Calculated properties

According to rMS-RPBEl, tetragonal TiCoAl (I4mm) has a density of electronic states g(E) within roughly 0.4 eV on either side of the Fermi level of 0.915 states/eV per atom.